CH3CH2OH* → CH3CH2O* + H* on Mo(110) precovered with 10.7 CO/nm² (1.12 nm² cell) was studied in harmonic transition-state theory on rev-vdW-DF2 (remark: this method missed its lab check on clean surfaces' barriers), where its decadic logarithm of the forward rate coefficient in s⁻¹ at 200 °C equals 9.8, its decadic logarithm of the forward rate coefficient in s⁻¹ at 300 °C equals 10.4, its decadic logarithm of the forward rate coefficient in s⁻¹ at 400 °C equals 10.8 and its log₁₀(k_−1/s⁻¹), reverse step, per site with θ = 1 for each reacting adsorbate, T = 300 °C equals 0.9. the reaction HCOOH* → HCO* + OH* on Ir(111) precovered with 2.5 Me-amd per nm² (1.61 nm² cell, Me-amd: N,N'-dimethylacetamidinate) was studied in harmonic transition-state theory on optB88-vdW//rev-vdW-DF2 (remark: the same calculation in rev-vdW-DF2 missed its lab check on clean surfaces' barriers), where its decadic logarithm of the forward rate coefficient in s⁻¹ at 200 °C equals 5.6, its decadic logarithm of the forward rate coefficient in s⁻¹ at 300 °C equals 6.4, its decadic logarithm of the forward rate coefficient in s⁻¹ at 400 °C equals 7.0 and its log₁₀(k_−1/s⁻¹), reverse step, per site with θ = 1 for each reacting adsorbate, T = 300 °C equals 9.3. Within harmonic transition-state theory on optB88-vdW//rev-vdW-DF2, the reaction Al(CH3CH(CH2)CH3)2(dmap)* → Al(CH3CH(CH2)CH3)2* + dmap* on Al/Cu-terminated θ-CuAl2(101) (dmap: 1-dimethylamino-2-propoxide) (remark: the same calculation in rev-vdW-DF2 missed its lab check on barriers; the surface itself rearranges; DFT didn't follow the whole path) is found to have a decadic logarithm of the forward rate coefficient in s⁻¹ at 200 °C of 1.9, a decadic logarithm of the forward rate coefficient in s⁻¹ at 300 °C of 4.0, a decadic logarithm of the forward rate coefficient in s⁻¹ at 400 °C of 5.4, a log₁₀(k_−1/s⁻¹), reverse step, per site with θ = 1 for each reacting adsorbate, T = 300 °C of 3.6 and a log10 of the reactive sticking coefficient at 300 °C of 0.0. Within harmonic transition-state theory on r²SCAN+rVV10//rev-vdW-DF2, Si3H8* splitting into SiH3SiH2* and SiH3* on the (112) facet of tetragonal MoSi2, Si-terminated, with 9.7 CO per nm² preadsorbed (1.24 nm² cell) (remark: the same calculation in rev-vdW-DF2 missed its lab check on clean surfaces' barriers; the surface itself rearranges; the layer rearranges into a lower form than its reference; the layer has a lower arrangement that the search missed; counts from the reactant's rearranged layer; may include a further rebuilding of the surface; only an estimate, as no saddle converged) is found to have a decadic logarithm of the forward rate coefficient in s⁻¹ at 200 °C of -16.7, a decadic logarithm of the forward rate coefficient in s⁻¹ at 300 °C of -11.2 and a decadic logarithm of the forward rate coefficient in s⁻¹ at 400 °C of -7.3. the dissociation of adsorbed SiH(CH3)3 into adsorbed Si(CH3)3 and H on F-precovered Ru(0001) (11.8 F atoms per nm²) (1.02 nm² cell) was studied in harmonic transition-state theory on optB88-vdW//rev-vdW-DF2 (remark: the same calculation in rev-vdW-DF2 missed its lab check on clean surfaces' barriers; the barrier may be too high, as the path starts above the reactants' lowest state; may be too fast, as any rise to the separated fragments isn't counted), where its decadic logarithm of the forward rate coefficient in s⁻¹ at 200 °C equals 0.8, its decadic logarithm of the forward rate coefficient in s⁻¹ at 300 °C equals 2.9 and its decadic logarithm of the forward rate coefficient in s⁻¹ at 400 °C equals 4.4. Within harmonic transition-state theory on optB88-vdW//rev-vdW-DF2, the reaction Rh(MeCp)(chd)* → Rh(MeCp)* + chd* on Rh(211) precovered with 7.3 CO per nm² (1.78 nm² cell, chd: 1,3-cyclohexadiene) (remark: the same calculation in rev-vdW-DF2 missed its lab check on clean surfaces' barriers; the saddle has no imaginary mode on a rigid slab; the layer rearranges into a higher form than its reference, and a lower one may exist; the saddle is mainly another motion than the bond's breaking; may be too fast, as any rise to the separated fragments isn't counted) is found to have a decadic logarithm of the forward rate coefficient in s⁻¹ at 200 °C of -4.5, a decadic logarithm of the forward rate coefficient in s⁻¹ at 300 °C of -1.6, a decadic logarithm of the forward rate coefficient in s⁻¹ at 400 °C of 0.5 and a log10(reaction probability per collision from the gas) at 300 °C, site blocking by the layer ignored of 0.0.